Computed values

At the HSE06 with spin-orbit coupling where it matters, over all directions level, thortveitite-type Ge2In2O7 shows a CBM effective mass of 0.28 m_0. According to r2SCAN, without spin-orbit coupling, over all directions, CaGa4O7 (C2/c) has a CBM effective mass of 0.38 m_0. At the r2SCAN, without spin-orbit coupling, over all directions level, alpha-AlAsO4 shows a CBM effective mass of 0.51 m_0. At the r2SCAN, without spin-orbit coupling, over all directions level, GeO4Ti (Cmmm) shows a CBM effective mass of 0.69 m_0. According to r2SCAN, without spin-orbit coupling, over all directions, smirnite (Bi2O5Te) has a CBM effective mass of 0.86 m_0. According to r2SCAN+rVV10, K2O8RbScV2 (P-3m1) has a CBM effective mass of 1.58 m_0. According to HSE06 with spin-orbit coupling where it matters, over all directions, IrO9P3 (P-1) has a CBM effective mass of 2.66 m_0. At the HSE06 with spin-orbit coupling where it matters, over all directions level, Al3B8Ga3O24Y2 (P1) shows a CBM effective mass of 1.74 m_0. At the HSE06 with spin-orbit coupling where it matters level, epsilon-Ag2V4O11 (C2/m) shows a CBM effective mass of 1.72 m_0. At the r2SCAN, without spin-orbit coupling, over all directions level, B2O6PbSn (R-3) shows a CBM effective mass of 0.54 m_0. According to HSE06 with spin-orbit coupling where it matters, over all directions, Pr2TeO6 (P212121) (remark: without spin-orbit coupling) has a CBM effective mass of 0.59 m_0. According to r2SCAN+U, without spin-orbit coupling, over all directions, Co7InNb8O48Sr16 (Fm-3m) has a CBM effective mass of 0.65 m_0.